Computed values

The F_O–N_O complex in baddeleyite (ZrO2) (charge +1, spin 1/2, on the O site with 3 Zr at a mean 2.09 Å and the O site with 3 Zr at a mean 2.09 Å, about C1 symmetry, nucleus: O with 3 Zr at 2.06 to 2.15 Å, 2.87 Å from the atom with the most spin) was studied in DD-PBE0 on HSE06 geometries (remark: this charge is never the stable one; the sign means little, as η is near 1), where its quadrupolar coupling constant χ of oxygen-17 equals -0.46 MHz.

The Ca_Al–Cu_i complex in alpha-Al2O3 (R-3c, no. 167) (charge -1, spin 1/2, about C3 symmetry, nucleus: O with 3 Al at 1.79 to 1.88 Å and 1 Cu at 2.10 Å, 2.46 Å from the atom with the most spin, mean of 3 alike) was studied in DD-PBE0 on HSE06 geometries (remark: this charge is never the stable one; the sign means little, as η is near 1), where its quadrupolar coupling constant χ of oxygen-17 equals 2.31 MHz.